Calculated properties

Compound & System & Method & Remark & PKa at 25 °C \\
\hline
acid dissociation [Rh(OH)(H2O)5]²⁺ ⇌ [Rh(OH)2(H2O)4]⁺ + H⁺ in water & - & PBE0-D3(BJ)/SMD//B3LYP-D4 with no outer waters and a literature proton hydration energy & the same calculation in ωB97M-V/SMD missed its lab check; the method's mean absolute error on like measurements is 4.1 log units & 1.6 \\
acid ionization of [Ga(C6H5N3)(H2O)5]³⁺ in water to H⁺ and the conjugate base [Ga(C6H5N3)(OH)(H2O)4]²⁺ & ligand, in any protonation state: benzotriazole & PBE0-D3(BJ)/SMD//B3LYP-D4 with 12 explicit outer waters & the same calculation in ωB97M-V/SMD missed its lab check; the method's mean absolute error on like measurements is 2.2 log units & 0.4 \\
deprotonation of [Ge(H2PO4)(OH)3(H2O)] in water to give [Ge(HPO4)(OH)3]⁻, H2O and H⁺ & ligand, in any protonation state: phosphate & ωB97M-V/SMD//B3LYP-D4 with 12 explicit outer waters plus a DLPNO-CCSD(T) correction found without them & the same calculation in ωB97M-V/SMD missed its lab check; the method's mean absolute error on like measurements is 1.9 log units & 2.7 \\
the aqueous equilibrium [FeF2(H2O)4]⁺ ⇌ [FeF2(OH)(H2O)3] + H⁺ & - & PBE0-D3(BJ)/SMD//B3LYP-D4 with 12 explicit outer waters & the same calculation in ωB97M-V/SMD missed its lab check; the method's mean absolute error on like measurements is 2.2 log units & 3.8 \\